Simulation summary

Task: estimate the HSE result for SnNbTiC (P-6m2).
Answer: enthalpy of formation -0.70 eV/atom